DFT results

crystal & symmetry & case & method & remark & result \\
\hline
MgAg$_{6}$Al & P$\bar{6}$m2 & N$_{\mathrm{i}}^{0}$ center, 24 atoms per supercell & r2SCAN & - & largest shift of a host atom 0.256 Å \\
BaCu2Al & R-3m & (10-10) surface, 6.2 Å film & HSEsol & - & calculated band gap 0.00 eV \\
Pd$_{6}$InSb & P$\bar{6}$m2 & - & r2SCAN & - & elastic constant C33 254.9 GPa; elastic constant C44 24.47 GPa; Poisson's ratio (Hill average) 0.383; longitudinal speed of sound in a polycrystal 4.389 km/s; transverse speed of sound in a polycrystal 1.913 km/s; elastic Debye temperature 255.0 K \\
EuIrSn2 & Cmcm & (010) surface, 11.0 Å film & HSE06 & - & work function 2.91 eV \\
ordered Mg$_{0.5}$Hg$_{0.5}$S & R$\bar{3}$m & - & MS1 & - & calculated widest gap near the Fermi level 2.040 eV; calculated gap between filled and empty levels 2.040 eV \\
CrPt$_{5}$ & Cmmm & - & HISS & - & net magnetic moment 0.86 μB per atom \\
HfMn$_{3}$Pt$_{12}$ & P4/mmm & - & r2SCAN & - & density of states within about 0.4 eV of the Fermi level 0.639 states/eV per atom; spin polarisation near the Fermi level 17.10 %; largest spin moment on one atom 4.183 μB \\
RhPt$_{4}$ & R$\bar{3}$m & - & PBEsol & - & density of states within about 0.2 eV of the Fermi level 1.774 states/eV per atom \\
CrAs$_{2}$ & Cmc2$_{1}$ & (0 1 0) slab, slab thickness = 17.0 Å & LDA & - & work function 4.98 eV \\
Ga4Al2P3As3 & Pm & neutral Al-on-As antisite (site 1 of 3), 24-atom cell, from the pure elements & PBEsol & - & formation energy 3.29 eV \\
Li2CuAs & P-3m1 & Cd substituting for Li, 1 in 36 & r2SCAN & - & lattice constant a 4.165 Å; lattice constant c 7.933 Å; mean distance from the doped site to its 11 nearest neighbours 2.799 Å; change in volume per atom 0.639 % \\
TaNbWSi$_{6}$ & Fmm2 & - & optB88-vdW & doubtful: it includes the strain energy of another functional's geometry & formation energy -0.19 eV per atom \\